Ba3Cu2S2F4 [I4/mmm] by DFT-r2SCAN -> formation energy per atom -2.79 eV/atom
orthorhombic Na₂VO₃ [Fddd] by r2SCAN+U -> theoretical density 3.77 g/cm^3, E_hull (compound itself excluded from the hull) 84 meV atom⁻¹
hexagonal CsNaSe [P6₃/mmc] by r2SCAN+rVV10 -> net magnetic moment μ 0.00 μ_B/atom
Ba2MgH6 [P-3m1] by DFT-r2SCAN -> H₂ release energy 1.31 eV per molecule, first-stage gravimetric H₂ release capacity 0.74 %